Calculations on Bi2Ca (Cmcm, #63) with AM05 (remark: doubtful) yield an electronic density of states near the Fermi level (within about 0.2 eV) of 0.392 states/eV per atom.
Calculations on ordered NiSe0.5S0.5(11-20) surface (P-6m2, #187) (5.4 Å thin film) with PBE yield an electronic density of states near the Fermi level (within about 0.2 eV) of 0.805 states/eV per atom.
With r²SCAN+rVV10, we obtain for Al5Ni2(100) surface (C2/m, #12) (8.9 Å thin film) an electronic density of states near the Fermi level (within about 0.2 eV) of 0.334 states/eV per atom.
With optB88-vdW, we obtain for CuCrBr4 (P2/m) an electronic density of states near the Fermi level (within about 0.2 eV) of 0.548 states/eV per atom, an electron spin polarization in an energy window around E_F of 87.79 % and a maximum spin magnetic moment on a single atom of 3.082 Bohr magnetons.
With PBE, we obtain for the (001) surface of B20 NiSi (P213) (6.7 Å film) an electronic density of states near the Fermi level (within about 0.2 eV) of 0.379 states/eV per atom.
Calculations on Ge2SbTa(11-20) surface (R3m, #160) (7.3 Å thin film) with PBEsol yield an electronic density of states near the Fermi level (within about 0.2 eV) of 0.434 states/eV per atom.
With PBE, we obtain for CuAl2-type NiTa2(101) surface (3.8 Å thin film) an electronic density of states near the Fermi level (within about 0.2 eV) of 1.095 states/eV per atom.
Calculations on Ni3Sb2Sn2 (C2/m, #12) with PBE yield an electronic density of states near the Fermi level (within about 0.2 eV) of 0.437 states/eV per atom.
With LDA (VWN), we obtain for the (001) surface of MgCuAl2 (Cmcm) (14.1 Å film) an electronic density of states near the Fermi level (within about 0.2 eV) of 0.379 states/eV per atom.
With PBEsol, we obtain for Al2Sn(11-20) surface (P6222, #180) (11.2 Å thin film) (remark: doubtful) an electronic density of states near the Fermi level (within about 0.2 eV) of 0.426 states/eV per atom.
Calculations on ordered Ta0.5Nb0.5N(100) surface (Imm2, #44) (5.9 Å thin film) with PBEsol yield an electronic density of states near the Fermi level (within about 0.2 eV) of 0.544 states/eV per atom.
With r²SCAN, we obtain for the (010) surface of HfTiNbN3 (Imm2) (4.4 Å film) an electronic density of states near the Fermi level (within about 0.2 eV) of 0.462 states/eV per atom.